First-principles data

* SnBr2 [P6_3/m], (10-10) facet, t_film = 14.3 Å: GGA-PBEsol surface energy 0.07 J/m^2
* Zn3SSe2 [Cm], neutral selenium vacancy (VSe) (site 4 of 4), 36-site supercell, all Δμ = 0 relative to the elemental phases: PBEsol+D3(BJ) (remark: doubtful: it includes the strain energy of another functional's geometry) ΔEf 4.40 eV